First-principles data

With AM05, we obtain for hexagonal Zr₂VCo₃ in P6₃/mmc (remark: doubtful: it includes the strain energy of another functional's geometry) a formation energy of -0.36 eV/atom.
With HSE06, we obtain for a tetragonal SrCo₂Sb₂(101) slab in I4/mmm (12.0-Å-thick slab) (remark: doubtful) a vacuum work function of 4.94 eV.
With r2SCAN, we obtain for the point defect Ge(Sn) in tetragonal In₃Sn in P4/mmm (1 of 8 replaced) a substitution energy E_sub of 0.44 eV.
With PBEsol, we obtain for the (10-10) surface of CaCuAs in P-62m (11.7 Å film) a vacuum work function of 2.48 eV.
Calculations on tetragonal Hf₃TaRh₂ in P4/mmm with PET-MAD-S 1.6 (machine-learned potential) yield a lowest optical phonon frequency at Γ (imaginary shown as negative) of 61.16 cm-1.
Calculations on a (100) film of Ti3PdAl2 (about 10 Å thick ({110} on the underlying tetragonal axes)) with PBEsol yield an average DOS within approximately ±0.2 eV of the Fermi level of 1.271 states/eV per atom.
With HSE06, we obtain for an orthorhombic Hf₂CuSi₄(001) slab in Cmcm (9.1-Å-thick slab) a calculated VBM–CBM gap of 0.00 eV.
Calculations on the point defect Fe(Co) (site 2 of 4) in hexagonal Ru₅Co₇ in P6̄m2 (Fe doping level: 4.76%) with r2SCAN yield an a-axis length of 2.620 Å, a c of 24.46 Å, a ⟨dNN⟩ (dopant site, 12-fold coordination) of 2.549 Å and a relative variation of the volume per atom of 0.196 %.
Calculations on orthorhombic Au₄Cu₂ZrPbTe₈ in Amm2 with PBEsol yield a formation energy of -0.07 eV/atom.
With HSE06+D3, we obtain for a sheet of monoclinic ordered Zr₀.₅Ti₀.₅I₂ in Cm (number of layers: 1) a conduction band minimum below the vacuum level of 3.86 eV.
Calculations on trigonal ordered Cs₀.₅Rb₁.₅KAs in P3m1 with TM yield a calculated energy of the lowest unoccupied state relative to the highest occupied state of 0.000 eV.
With B3LYP, we obtain for the point defect N(O) (next to 1 Mg and 3 Sn) in orthorhombic MgSnO₂ in Ama2 (1 of 16 replaced) a calculated largest eigenvalue gap in the neighborhood of the Fermi level of 1.839 eV, a calculated energy of the lowest unoccupied state relative to the highest occupied state of 1.207 eV, a cell spin magnetic moment of 1 Bohr magnetons and a largest on-site spin moment of 0.295 Bohr magnetons.
Calculations on a sheet of orthorhombic NbMoSe₃Te in Pmn2₁ (number of layers: 1) with LDA (remark: doubtful) yield a vacuum work function of 5.66 eV.
Calculations on a sheet of hexagonal VSe₂ in P6̄m2 (layer count 4) with SCAN+rVV10 yield a largest on-site spin moment of 1.148 Bohr magnetons.
With OFR2, we obtain for cubic W₆PdIr in Pm3̄ a formation energy of 0.10 eV/atom.
Calculations on Sr3CaAl8 in R3m with SCAN+rVV10 yield an average DOS within approximately ±0.4 eV of the Fermi level of 0.516 states/eV per atom.
Calculations on the point defect Va(Se)⁰ (site 3 of 4) in orthorhombic TaNb₂MoSe₈ in Pmm2 (periodic cell with 24 atoms) with r2SCAN+rVV10 yield an average nearest-neighbor outward relaxation at the defect site of 0.171 Å and a largest displacement of a host atom of 0.401 Å.
With PBEsol, we obtain for the point defect Va(In)⁰ (site 1 of 2) in orthorhombic Co₃Ni₃In₂ in Amm2 (32-atom cell, chemical potentials of the pure elements) an E_form of 2.60 eV.
Calculations on the (010) surface of In3AlN3P in Cm (7.1 Å film) with r2SCAN yield a calculated minimum direct band gap of 1.008 eV.
With HSE06, we obtain for Si substituting for Al in ZrCu4Al in F-43m (1 in 4) an average DOS within approximately ±0.4 eV of the Fermi level of 0.493 states/eV per atom.
Calculations on the point defect Se(Sc) in rocksalt ScN (1 of 27 replaced) with HSE06 yield a calculated largest eigenvalue gap in the neighborhood of the Fermi level of 1.002 eV and a calculated energy of the lowest unoccupied state relative to the highest occupied state of 0.000 eV. When undoped ScN (Fm-3m) is measured, the band gap is 0.9 eV.
Calculations on the point defect Nᵢ⁰ in orthorhombic MgZr₃N in Cmcm (periodic cell with 30 atoms) with PBEsol yield an average DOS within approximately ±0.4 eV of the Fermi level of 0.625 states/eV per atom.
Calculations on AlGa4NP4 in Cm with PET-MAD-S 1.6 (machine-learned potential) yield a formation energy of -0.52 eV/atom.
Calculations on the point defect Ir(W) in orthorhombic HfWSi in Pnma (1 of 8 replaced) with PBEsol yield an average DOS within approximately ±0.4 eV of the Fermi level of 0.484 states/eV per atom.